DFT results

## InGaZnO4 (amorphous, low density, 5.24 g/cm³), O atom (bonded to 2 In, 1 Ga and 1 Zn at 1.90 to 2.26 Å), non-defective cell, melt-quench realization 5
r2SCAN results
remark: such values missed their lab check; a learned potential made the glass
¹⁷O quadrupole coupling constant (C_Q): -2.17 MHz
quadrupolar asymmetry parameter ηQ: 0.76